First-principles data

When a surface Ir atom (bonded to 9 Ir, and to 2 C of the adsorbate; 0.2 Å above the adsorbate-free surface's top heavy atom; one of 2 alike) beside intact adsorbed pyrrole on adsorbate-free Ir(111) (adsorbed at an areal density of 0.98/nm²) is calculated with RPBE ΔSCF on r2SCAN+rVV10 geometries (remark: its lab check passed, but had no case like this), the Ir 4f7/2 core-level binding energy relative to E_F (calibrated against one experimental peak) is 60.72 eV and the Ir 4f7/2 BE shift from the substrate signal is -0.08 eV.